Simulation summary

Compound & System & Theory & Core-level Rh 3d5/2 binding energy (from the Fermi level, calibrated to one measured line) [eV] & Core-level Rh 3d5/2 binding-energy shift (relative to the substrate's own line) [eV] \\
\hline
bare Rh(111) & surface Rh atom (bonded to 9 Rh, and to N of the adsorbate; 0.1 Å above the adsorbate-free surface's top heavy atom; one of 2 alike) beside intact adsorbed NH2, coverage 1.01 per nm² & RPBE ΔSCF on r²SCAN+rVV10 geometries & 307.13 & -0.09 \\